First-principles data

## V3PdCu(110) surface (I4mm, no. 107), t_film = 6.4 Å
MACE-MPA-0 (machine-learned potential) results
γ_surf: 1.8 J/m2